DFT results

compound, space group, system, functional, remark, result, measured
magnesium arsenide (Mg6As), No. 6, -, r²SCAN, -, D_calc 2.33 g/cm^3; energy relative to competing phases 51 meV per atom; E_coh 2.11 eV atom⁻¹; DOS at the Fermi level 0.28 per eV per atom, -
Cd5Mn2Fe8Ga6S28, I-42m, -, r²SCAN, -, calculated electronic band gap 0.5 eV, -
V2MoO8, P21/m, -, r²SCAN+rVV10, -, D_calc 3.62 g/cm^3; energy relative to competing phases 48 meV per atom; E_coh 5.82 eV atom⁻¹, -
PaNi, I213, -, r²SCAN, -, D_calc 13.89 g/cm^3; E_coh 5.88 eV atom⁻¹; DOS at the Fermi level 0.358 per eV per atom, -
Zn2ZrGeN4, No. 164, -, r²SCAN, -, D_calc 6.38 g/cm^3; energy relative to competing phases 298 meV per atom; E_coh 4.39 eV atom⁻¹, -
nickel iron tin oxide (NiFe2SnO6), No. 58, -, r²SCAN+U, -, rigidity modulus 75 GPa; elastic modulus 199 GPa, -
CaMnHf2Se6, P312, -, r²SCAN, -, formation energy -1.5 eV atom⁻¹, -
TaAs (tantalum arsenide), No. 109, (1 1 0) surface, r²SCAN, -, electron work function 4.1 eV, -
La2AlSe5, Pmc21, -, r²SCAN+rVV10, -, D_calc 5.59 g/cm^3; energy relative to competing phases 67 meV per atom; E_coh 4.98 eV atom⁻¹; DOS at the Fermi level 0.07 per eV per atom, -
magnesium iron vanadium oxide (MgFe4V2O12), No. 8, -, r²SCAN+U, -, calculated electronic band gap 2.1 eV, -
HfFeSi3, P-6m2, -, r²SCAN, -, magnetization M 0.0 μ_B/atom, -
barium magnesium telluride (Ba3MgTe4), No. 11, -, r²SCAN+rVV10, -, magnetization M 0.0 μ_B/atom, -
iron indium iridium sulfide (FeInIrS5), No. 156, -, r²SCAN+rVV10, -, D_calc 5.72 g/cm^3; energy relative to competing phases 170 meV per atom; E_coh 4.27 eV atom⁻¹; DOS at the Fermi level 0.44 per eV per atom, -
nickel palladium selenide (NiPd4Se), No. 65, -, PBEsol, -, volume 15 Å^3/atom, -
chromium titanium selenide (CrTiSe2), No. 164, -, r²SCAN, -, bulk modulus B0 74 GPa, -
VTe2 (vanadium ditelluride), No. 2, -, r²SCAN+rVV10, -, formation energy -0.4 eV atom⁻¹, -
indium niobium sulfide (In3NbS6), No. 119, -, r²SCAN+rVV10, the magnetic order is undecided, largest site-resolved magnetic moment 0.48 μB; μ0M 0.05 T; abs(P(EF)) 84 %, -
CaTi(BO3)2, No. 148, -, AFQMC on cohesion (with the RPA's size correction), -, cohesive energy from auxiliary-field quantum Monte Carlo 6.55 eV atom⁻¹; proportion of the cohesion energy arising from correlation effects 31 %, -
Au2AgPb intermetallic, No. 225, -, r²SCAN+rVV10, -, volume 20 Å^3/atom, -
HfV4O6, Pnma, -, HSE06, -, magnetization M 0.0 μ_B/atom, -
1T-niobium ditelluride, -, no spin, r²SCAN+rVV10, -, D_calc 7.10 g/cm^3; E_coh 4.44 eV atom⁻¹; DOS at the Fermi level 0.659 per eV per atom, NbTe2 (C2/m): density 7.6 g/cm³
LaNi2Pt3 intermetallic, No. 191, -, r²SCAN, the magnetic order is undecided, largest site-resolved magnetic moment 0.39 μB; μ0M 0.00 T; abs(P(EF)) 0.00 %; FM stabilisation energy against the most favourable competing order -2 meV per magnetic atom, -
Ca2Bi2SiO4(PO4)2, No. 1, -, r²SCAN+rVV10, -, D_calc 4.87 g/cm^3; energy relative to competing phases 108 meV per atom; E_coh 5.47 eV atom⁻¹, -
niobium vanadium selenide (Nb4VSe8), No. 194, -, r²SCAN+rVV10, the magnetic order is undecided, largest site-resolved magnetic moment 1.87 μB; μ0M 0.00 T; abs(P(EF)) 0.00 %; FM stabilisation energy against the most favourable competing order -0.9 meV per magnetic atom, -